Calculated properties

AlPt2Ba (Pmmn), neutral vacancy on the Ba sublattice by DFT (r2SCAN) → ΔM_tot per vacancy 0.00 μB